Simulation summary

With HSE, we obtain for oxygen vacancy (V_O) close to the interface between amorphous Al₂O₃ and amorphous InGaZn₄O₇ (interface 1, depth 1.0 Å into a-InGaZn₄O₇, CN(Al) = 1, CN(Ga) = 2, CN(Zn) = 1, Fermi energy at the a-InGaZn₄O₇ VBM, molecular O₂ as reference) (remark: one site in one model; not converged with the cell's size; not checked against measurements) an E^f (q = +1) of 2.38 eV and an E^f (q = 0) of 4.26 eV.
With optB88-vdW//rev-vdW-DF2, we obtain for CNH2 adsorbed on Al-terminated γ-TiAl(110) (remark: the same calculation in rev-vdW-DF2 missed its lab check) a ΔE_form with CH₄, NH₃ and H₂ gases as the energy reference of 0.92 eV.
With RPBE//rev-vdW-DF2, we obtain for SiH₂I* on Si-terminated TiSi(210) (cell axes b < c < a) (remark: the same calculation in rev-vdW-DF2 missed its lab check; some starts fell apart, so it may be short-lived) a ΔE_form with SiH₄, HI and H₂ gases as the energy reference of -1.23 eV.
With r²SCAN, we obtain for a single O₂ molecule in an interstitial position in low-density (5.53 g/cm³) amorphous InGaZnO₄ (averaged over sites adjacent to voids, EF at the CBM, relative to O₂ gas) (remark: a learned potential made the glass; not checked against measurements, and a related check on crystals missed; without dispersion) a defect formation energy E^f[X^q] for q = 0 of 0.11 eV, a defect formation energy E^f[X^q] for q = -1 of -0.12 eV and a defect formation energy E^f[X^q] for q = -2 of -0.26 eV.